We ran r2SCAN+rVV10 on 81HfO$_{2}$·13.1Lu$_{2}$O$_{3}$·6Al$_{2}$O$_{3}$ glass (remark: a learned potential made the glass) and found that its material density is 9.241 g/cm^3, its Young's modulus E is 148 GPa, its mean number of nearest neighbours around a cation is 6.31, its average distance between bonded atoms is 2.122 Å and its energy of formation from the elements is -3.72 eV per atom.